Computed values

1. SiCl₄ on hydroxyl-covered wurtzite ZnO(0001), bridging OH density 5.6 nm⁻², coverage 0.92 × 10¹⁴ cm⁻², molecular state: r2SCAN+rVV10 (remark: the slab has an unscreened polarization field; at best metastable, as a reacted form is lower in r2SCAN+rVV10; a bond of the surface opens) deformation energy of the substrate 1.25 eV, adsorbate preparation energy 2.40 eV, interaction energy between the distorted adsorbate and distorted surface -5.50 eV, dispersion component of the adsorption energy from the nonlocal correlation functional -0.45 eV, change in vibrational zero-point energy (ZPE) due to adsorption 0.02 eV, maximum harmonic frequency of the adsorbate 719 cm-1
2. non-crystalline Y₂O₃ layer over a non-crystalline SiO₂ underlayer, O atom (bonded to 2 Si at 1.60 Å with an angle of 138°; 6.1 Å into the amorphous SiO2 from the interface) in a stack: HSE06 (remark: one small model of the interface) ground-state IAO charge of O -0.91 e
3. ruthenium thermal ALD on the Ru(0001) surface by alternating Ru(PF₃)₅ and H₂O pulses, doses: 10 Pa for 2 s then 100 Pa for 10 s, with 5 s purges: a mean-field microkinetic model on optB88-vdW//rev-vdW-DF2 (worse than guessing on published processes) (remark: this model missed its lab check; no growth of Ru; that may be false, as this functional puts deposition too far uphill) net Ru loading per cycle at T = 100 °C 0.00 atoms/nm²
4. surface reaction Ir(CH₂CHCH₂)(CO)₃_ads → Ir(CH₂CCH₂)(CO)₃_ads + H_ads on single-crystal Ir(111): harmonic transition-state theory on optB88-vdW//rev-vdW-DF2 (remark: the same calculation in rev-vdW-DF2 missed its lab check on barriers; the barrier may be far too high, as the path may not begin at the reactant's lowest pose; it probably has a faster way to split) log10(k_rev/s⁻¹) at 300 °C, per site at unit coverages 5.6, log10 γ at 300 °C, γ = reaction probability per gas-surface collision 0.0
5. AlF₂(ads) on IrAl(110) with Al/Ir termination: r2SCAN+rVV10//rev-vdW-DF2 (remark: the same calculation in rev-vdW-DF2 missed its lab check) formation energy relative to Al(s), HF(g) and H₂(g) -4.88 eV
6. Pca2₁ HfO₂ with 3.12% Mg on cation sites, compensated by vacancies on 1.56% of O sites, film orientation (001), -2% biaxial strain, single quasi-random Hf₃₁MgO₆₃ supercell, lowest unconstrained path located for switching 32 formula units: r2SCAN (remark: not checked against measurements; the path passes a structure below both polar states) ferroelectric switching barrier 30.0 meV per formula unit
7. gaseous C2F3Br, name: bromotrifluoroethylene: binary-encounter-Bethe (BEB) theory on Hartree-Fock orbitals with an ωB97M-V threshold (remark: not checked against measurements) Maxwell-averaged electron ionisation rate coefficient ⟨σv⟩ at Te = 2 eV 1.6e-16 m³/s, Maxwell-averaged electron ionisation rate coefficient ⟨σv⟩ at Te = 3 eV 1.3e-15 m³/s, Maxwell-averaged electron ionisation rate coefficient ⟨σv⟩ at Te = 5 eV 9e-15 m³/s, Maxwell-averaged electron ionisation rate coefficient ⟨σv⟩ at Te = 10 eV 5.1e-14 m³/s
8. O vacancy holding one H in amorphous In-Ga oxide (In:Ga = 1:2), site-averaged value: DD-PBE0 (remark: a learned potential made the glass; not checked against measurements; leaves out levels buried in the valence band, so may be too shallow; some of its traps are shallow in r2SCAN, and may ionise in a larger cell) filled Kohn-Sham defect level relative to the conduction band minimum, charge -1 -2.10 eV
9. 5-layer stack of WS2 in AbA BcB CbC BcB CbC stacking, sites labeled bottom to top, uppercase for anions and lowercase for cations: optB86b-vdW (remark: not checked against measurements) valence-band maximum (VBM) vs. vacuum above the slab -5.344 eV, CBM energy referenced to the top-surface vacuum level -4.248 eV
10. amorphous Al₂O₃ bearing 7.2 OH groups per square nanometer, surface Al atom (bonded to 5 O, and to O of the adsorbate; 2.0 Å below the adsorbate-free surface's top heavy atom) beside intact adsorbed HCHO, coverage 0.90 × 10¹⁴ cm⁻²: PBEsol ΔSCF on r2SCAN+rVV10 geometries (remark: one small patch, and a learned potential made the glass; the surface is metastable, as it has a lower form; at best metastable, as a reacted form is lower) XPS chemical shift of Al 2p3/2 from the substrate component 0.70 eV
11. amorphous In-Ga oxide (In:Ga = 1:1), In atom (bonded to 6 O at 2.17 to 2.30 Å), defect-free, quenched sample 2: LAK on r2SCAN geometries (remark: such values missed their lab check, which had only other elements; a learned potential made the glass) ¹¹⁵In NMR quadrupolar coupling parameter C_Q 189 MHz
12. gas-phase abstraction from Al(CH₃)₃ by atomic hydrogen to form Al(CH₂)(CH₃)₂ and H₂: ωB97X-D3(BJ) Hirshfeld partial charge on the Al atom of the first product 0.56 e, H–H bond distance (new bond, second product) 0.76 Å, order of the new H–H bond in the second reaction product from Mayer analysis 1.00
13. amorphous HfO₂ surface bearing 6.7 OH groups per nm², reaction O-H* + Hf(OtBu)4 → O-Hf(OtBu)3* + tBuOH (Hf(OtBu)4 = tetrakis(tert-butoxo)hafnium) at a full inhibitor layer of butanethiol (bound by BuSH + OH* → C4H9S* + H2O; 3.3 per nm²), surface cell area 1.19 nm², p = 10 Pa: transition-state theory on optB88-vdW//r2SCAN+rVV10 (remark: not checked against measurements; a surface atom is drawn up, over an unknown barrier; an unconfirmed saddle; crowded by its periodic images; one patch of a glass that a learned potential made; with estimated vibrations) Arrhenius Ea of the reaction from the adsorbed state at 250 °C 1.59 eV, log10 of the surface reaction rate constant relative to the adsorbed state, k in s⁻¹, T = 250 °C -5.7
14. gas-phase ion-pair formation e⁻ + W(iPr)Cl5 → WCl5⁻ + iPr⁺ + e⁻: B2GP-PLYP-D3(BJ)//ωB97X-D3(BJ) (remark: not checked against measurements) thermodynamic energy threshold E_thr at 0 K 5.09 eV
15. gaseous CHFCl2⁺, doublet, cation of: dichlorofluoromethane: ωB97X-D3(BJ) C-H internuclear distance 1.090 Å, C-F internuclear distance 1.297 Å, central atom–ligand distance d(C–Cl) 1.785 Å, ∠Cl–C–Cl 89 deg, ∠Cl–C–F 113 deg, ∠Cl–C–H 112 deg
16. gaseous Mg(CF3)Cl⁻, doublet, anion of: chloro(trifluoromethyl)magnesium: ωB97X-D3(BJ) zero-point vibrational energy (ZPVE) 0.358 eV, lowest harmonic wavenumber ν̃_min 27 cm-1, highest harmonic frequency ω_max 1136 cm-1
17. underdense amorphous InGaZnO₄ of density 4.75 g/cm³, O atom (bonded to 1 In and 2 Zn; 2.53 Å from the defect) at interstitial H (charge +1; as a hydroxyl; nearest metals In at 2.6 Å, In at 2.6 Å, Zn at 3.7 Å, Zn at 3.7 Å and Zn at 3.8 Å): HSE06 on r2SCAN geometries (remark: such values missed their lab check; a learned potential made the glass) NQCC C_Q for ¹⁷O 5.04 MHz
18. NiAs-type nickel monoantimonide: r2SCAN (remark: not checked against measurements) total Fermi surface area, summed over both spins 30.3 Å⁻², average Fermi velocity 8.52 ×10⁵ m/s, density of states at the Fermi level 0.413 states/(eV atom)
19. O vacancy near the (11̄00)-oriented 4H-SiC/SiO₂ interface, layer: amorphous SiO₂, distance from interface 2: 3.2 Å, bonded atoms: 2 Si: r2SCAN (remark: one site in one model; shallow levels aren't counted) thermodynamically stable charge state over the entire 4H-SiC band gap 0.00 e
20. elemental silicon-I, nearest-neighbor Au_{Si}–Al_{Si} pair, charge +1, spin 1/2, about Cs symmetry, nucleus: Si with 4 Si at 2.35 to 2.36 Å, 3.74 Å from the atom with the most spin, mean of 2 alike: PBEsol on HSE06 geometries net spin within the atom's Voronoi cell 0.026 electrons
21. (111) surface of rhodium with one adatom, added Rh atom (originally bonded to 3 Rh), surface area of 1.55 nm² per cell: r2SCAN+rVV10 (remark: r2SCAN+rVV10's magnetism here may be an artefact) Bader charge q of the rhodium atom 0.04 e, shortest bond distance from the Rh atom to the surface 2.48 Å
22. H-terminated Al₀.₂₅Ga₀.₇₅N(0001̄), reaction Mg(C5H5)2(g) + H* → MgC5H5* + C5H6(g) (exchange with a surface group; the molecule's C atom bonds to the surface group's H atom, and the rest of the molecule stays on the surface) at a surface N atom, H on 3 of every 4 surface atoms, 1.04 nm² slab cell: r2SCAN+rVV10 (remark: one random arrangement of the alloy) zero-point correction to E_ads before reaction 0.01 eV, ZPE correction to the reaction energy, separated reactants → separated products -0.05 eV
23. dried amorphous SiO₂ substrate with exposed, strained silicon sites and 1.4 × 10¹⁴ free OH groups per cm², Si atom (bonded to 3 H and N; one of 3 alike) of intact adsorbed trisilylamine, coverage 0.69 × 10¹⁴ cm⁻²: r2SCAN ΔSCF on r2SCAN+rVV10 geometries (remark: not checked against measurements; one small patch, and a learned potential made the glass; the surface is metastable, as it has a lower form; at best metastable, as a reacted form is lower) shift in Si 2p3/2 binding energy from that of Si bonded to 3 H and N in SiH₃(NSi₂H₆) vapor 0.63 eV, initial-state part of the Si 2p3/2 shift (relative to Si bonded to 3 H and N in gaseous SiH3(NSi2H6)) 1.47 eV, final-state (screening) part of the Si 2p3/2 shift (relative to Si bonded to 3 H and N in gaseous SiH3(NSi2H6)) -0.84 eV
24. 4H-carborundum, Mn_{Si}, 4H, Si(k) site, charge state +1, 2 unpaired electrons, free-carrier scattering neglected, directionally averaged: PBEsol (partly with r2SCAN force constants) + T-matrix and Boltzmann transport (remark: the same calculation in r2SCAN missed its lab check on dopants that give free carriers; the defect's scattering is probably a little low; leaves out scattering by the defect's spin or reorientation; from a small supercell, whose images affect the defect strongly) defect concentration nd that lowers κL by 10% at 300 K 6.7e+18 per cm³, defect concentration nd that lowers κL by 50% at 300 K 1.2e+20 per cm³
25. the gas-phase ion-pair formation e⁻ + nBuSH → CH3CH2CH2CH2S⁺ (rearranged) + H⁻ + e⁻, parent molecule: 1-butanethiol: CCSD(T)//ωB97X-D3(BJ) (remark: not checked against measurements) thermodynamic energy threshold E_thr at 0 K 9.14 eV
26. reaction (CH₃)₃CN* + O* → CH₃C(CH₂)(CH₃)N* + OH* on the Mo(321) surface: rev-vdW-DF2 (remark: not checked against measurements) reaction energy at infinite separation of the adsorbed species 0.09 eV
27. gas-phase reaction IrF5 + NH3 → IrF4(NH2) + HF: ωB97M-V//PBE0-D3(BJ) (remark: not checked against measurements; a ground state's spin is unsure) ΔH_298K for the reaction -134.4 kJ mol⁻¹, Gibbs energy change on reaction at 298 K and 1 bar -126 kJ mol⁻¹, Gibbs energy change on reaction at 500 K and 1 bar -121 kJ mol⁻¹, Gibbs energy change on reaction at 700 K and 1 bar -117 kJ mol⁻¹
28. gas-phase abstraction from IrCl(CO)₃ by atomic hydrogen to form Ir(CO)₃ and HCl: CCSD(T)//ωB97X-D3(BJ) (remark: the same calculation in ωB97M-V missed its lab check on transition metals' reaction enthalpies; strong spin-orbit coupling is left out) 298 K reaction enthalpy -39.8 kJ mol⁻¹
29. a-SiN:H ([H] = 20 at.%, cell composition Si₄₄N₆₂H₂₆), one Ne atom, diffusion bottleneck in one simulation cell, ring of 9 Si + 9 N, center 1.43 Å from the nearest unperturbed host atom, closest contact d(Ne–H) = 1.96 Å: r2SCAN+rVV10 (remark: not checked against measurements; the glass is a bond-switching model) permeation activation energy EP (maximum along the most favorable pathway through the glass, measured from the free gas) 0.85 eV, Ea for diffusion (highest transition state on the easiest route through the glass vs. the most stable site) 0.92 eV, ZPVE contribution to the permeation energy barrier 0.03 eV
30. e + ZrHCl₂ → H + ZrCl₂+ + 2e (dissociative ionization, gas phase): CCSD(T)//ωB97X-D3(BJ) (remark: not checked against measurements) thermodynamic energy threshold E_thr at 0 K 10.37 eV
31. aqueous cleavage of the Si-H bond of Si(SiH3)(PH2)(OH)-H (a cluster model of silicon with phosphorus) by HF, with 3 extra explicit water molecules and 1 M etchant, via an associative route: DLPNO-CCSD(T)/CBS//B3LYP-D4 plus ωB97M-V/SMD solvation (remark: this method missed its lab check; in ωB97M-V/SMD it lies below a neighboring minimum, so is no barrier from that side) free energy of TS1 with respect to the isolated reactants at 25 °C (Si–F formation with 2 H transfers) 66.3 kJ mol⁻¹
32. gaseous SnCl4(OMe2), name: tetrachloro(dimethyl ether)tin: binary-encounter-Bethe (BEB) theory on Hartree-Fock orbitals with an ωB97M-V threshold (remark: not checked against measurements) Maxwell-averaged electron ionisation rate coefficient ⟨σv⟩ at Te = 2 eV 2.9e-16 m³/s, Maxwell-averaged electron ionisation rate coefficient ⟨σv⟩ at Te = 3 eV 3.1e-15 m³/s, Maxwell-averaged electron ionisation rate coefficient ⟨σv⟩ at Te = 5 eV 2.4e-14 m³/s, Maxwell-averaged electron ionisation rate coefficient ⟨σv⟩ at Te = 10 eV 1.4e-13 m³/s